{"formula": "neodymium rhenium bromide NdReBr", "sg": "R-3m, rhombohedral", "xc": "rev-vdW-DF2", "remark": "4f moments left out", "net magnetization [μB/atom]": 0.00}
{"formula": "In1 Ir1 Rb2 S2 Te2", "sg": "R-3m, rhombohedral", "case": "elements: metals", "xc": "r2SCAN+rVV10", "minimum site-exchange energy of two unlike atoms [eV]": 1.59}
{"formula": "Al16 Gd12 O48 Si3", "sg": "R3, rhombohedral", "xc": "r²SCAN", "volumetric mass density [g cm⁻³]": 5.93, "E_hull (compound itself excluded from the hull) [meV per atom]": 31, "atomisation energy per atom [eV atom⁻¹]": 6.71}
{"formula": "Re2RuN", "sg": "P-6m2", "xc": "r²SCAN", "net magnetization [μB/atom]": 0.00}
{"formula": "BiTe2", "sg": "P-3m1", "case": "(0001) surface", "xc": "r²SCAN", "surface energy [J/m2]": 0.14}
{"formula": "Ge1 In2 K2 Se6", "sg": "Cc, monoclinic", "xc": "HSE06", "computed electronic band gap [eV]": 2.12}
{"formula": "praseodymium nickel fluoride PrNiF6", "sg": "P-1, triclinic", "xc": "r2SCAN+U", "remark": "4f moments left out", "net magnetization [μB/atom]": 0.00}
{"formula": "Cs1 Se2 Te1 Th2", "sg": "P-3m1, trigonal", "xc": "r²SCAN", "volume per atom [Å^3/atom]": 33.6}
{"formula": "Ca1 Ga1 Mg1 O6 Ta1", "sg": "Pc, monoclinic", "xc": "r²SCAN", "bulk modulus B [GPa]": 177}
{"formula": "CaY4Sb4Te", "sg": "I4/mmm", "xc": "GGA-PBEsol", "net magnetization [μB/atom]": 0.00}
{"formula": "potassium titanium oxide K2Ti3O7", "sg": "P21/m, monoclinic", "xc": "r²SCAN", "volumetric mass density [g cm⁻³]": 3.46, "E_hull (compound itself excluded from the hull) [meV per atom]": -3, "atomisation energy per atom [eV atom⁻¹]": 6.01}
{"formula": "HgCd2Te3", "sg": "Cc", "case": "(33-1) surface", "xc": "r2SCAN+rVV10", "surface energy [J/m2]": 0.33}
{"formula": "aluminum titanium oxide AlTi15O32", "sg": "I-4m2, tetragonal", "xc": "HSE06", "remark": "the magnetic order is undecided", "largest site-resolved magnetic moment [μ_B]": 0.20, "J_s [T]": 0.02}
{"formula": "Ba4 Na1 S4 Si1", "sg": "I-4, tetragonal", "xc": "HSE06", "computed smallest direct gap [eV]": 1.97, "computed E_gap with SO coupling [eV]": 1.91}
{"formula": "manganese vanadium selenide MnV2Se3", "sg": "P63/mmc, hexagonal", "xc": "HSE06", "computed electronic band gap [eV]": 2.43}
{"formula": "C1 S1 Se1 Ta2", "sg": "P3m1, trigonal", "xc": "r2SCAN+rVV10", "volume per atom [Å^3/atom]": 16.5}